{"compound": "ordered InSe0.5S0.5", "system": "free-standing 2D crystal, two layers, turned 180°, Se over S", "method": "PBE+D3(BJ)", "a-axis length [Å]": 3.933, "mean NN distance [Å]": 2.593, "vertical distance between the top and bottom atoms [Å]": 14.22, "interlayer separation d (center to center) [Å]": 8.936}
{"compound": "Sb2SeTe2", "system": "free-standing 2D crystal", "method": "PBE+D3(BJ)", "a-axis length [Å]": 4.159, "mean NN distance [Å]": 2.947, "vertical distance between the top and bottom atoms [Å]": 7.286}